With RPBE, we obtain for an isolated Ir adatom at an In-alloyed B-type step edge on Ir(111) (In in alternate edge sites) (remark: the same calculation in r2SCAN+rVV10 missed its lab check on metal adatoms; the adatom is metastable, as it's lower once it enters or rearranges the surface; the added element's arrangement is assumed) a step-foot adsorption energy, E$_{ads}$ = E(slab+atom) − E(slab) − E(atom) of -5.568 eV.
Calculations on an isolated Cu adatom at an Bi-alloyed B-type step edge on Cu(111) (Bi in alternate edge sites) with PBEsol (remark: the same calculation in r2SCAN+rVV10 missed its lab check on metal adatoms; the adatom is metastable, as it's lower once it enters or rearranges the surface; the adatom is partly embedded, or the surface buckles under it; the added element's arrangement is assumed) yield a step-foot adsorption energy, E$_{ads}$ = E(slab+atom) − E(slab) − E(atom) of -3.560 eV.
Calculations on Rh/Rh(111), single adatom at an A-type step with alternating Rh and Ni edge atoms with RPBE (remark: the same calculation in r2SCAN+rVV10 missed its lab check on metal adatoms; the slab's magnetism may be an artefact; the added element's arrangement is assumed) yield a step-foot adsorption energy, E$_{ads}$ = E(slab+atom) − E(slab) − E(atom) of -4.636 eV.
Calculations on a single Ru adatom at a B step (with a triangular microfacet) of Ru(0001), with Zn in every third edge site with RPBE (remark: the same calculation in r2SCAN+rVV10 missed its lab check on metal adatoms; functionals disagree on its spin; the added element's arrangement is assumed) yield a step-foot adsorption energy, E$_{ads}$ = E(slab+atom) − E(slab) − E(atom) of -5.149 eV.